Calculated properties

formula  symmetry  system  method  remark  result
alpha-bismuth iron oxide  -  Nb replacing Bi, 1 out of 8  BEEF-vdW  doubtful: it includes the strain energy of another functional's geometry  substitutional energy -2.93 eV
rhombohedral intermetallic MgSc₂Pd₄Sn  R3̄m  -  r2SCAN meta-GGA  -  DOS near E_F (about ±0.4 eV) 0.431 states/eV per atom
monoclinic ordered Cd₀.₇₅Zn₀.₂₅Se₀.₇₅Te₀.₂₅  Cm  -  GGA-PBEsol  -  bulk elastic modulus 50 GPa
monoclinic strontium bismuth bromide Sr₄BiBr₅  C2/m  neutral Br vacancy (site 3 of 3), 30 atoms per supercell  evGW0@r2SCAN  -  theoretical width of the largest electronic gap close to E_F 1.530 eV; theoretical energy of the lowest unoccupied state relative to the highest occupied state 1.530 eV
cubic intermetallic FeGa₄  Im3̄m  neutral Fe vacancy, Fe-rich environment, 25 atoms per supercell  r2SCAN meta-GGA  -  formation enthalpy 1.71 eV
IrNi2Zn4  I4/mmm  Ru substituting for Ir, 1 in 4  GGA-PBEsol  -  DOS near E_F (about ±0.4 eV) 0.388 states/eV per atom
Cs2Ga2P2O  C2/m  -  GGA-PBEsol  -  theoretical band gap 1.19 eV
BSeS  P-1  -  DFT-LDA  -  theoretical band gap 1.66 eV
orthorhombic Ta₂O₅ (ditantalum pentoxide)  Pmmn  As replacing O (site 1 of 3), 5% As doping  r2SCAN meta-GGA  -  total spin magnetic moment of the cell 1 μ_B; highest spin magnetic moment among all atomic sites 0.453 μ_B
monoclinic intermetallic Cr₃Pd₇  C2/m  -  GGA-PBEsol  not the ground state  polycrystalline longitudinal sound velocity 5.184 km s⁻¹; polycrystalline shear wave velocity 2.729 km s⁻¹; θ_D^el 376.0 K
Al3GaS4I4  Cm  -  r2SCAN+D3(BJ)  -  mean bond length at the Ga site for 4-fold coordination 2.369 angstrom; mean bond length at the Al site for 4-fold coordination 2.344 angstrom
cubic intermetallic Ta₃Ni  Pm3̄n  Sc replacing Ta, 1 out of 24  GGA-PBEsol  -  substitutional energy 0.08 eV